Simulation summary

orthorhombic O4TaV in Pmn21, orthorhombic, at the lattice parameters of TaNbO4 | r2SCAN | magnetization M: 0.33 μB/atom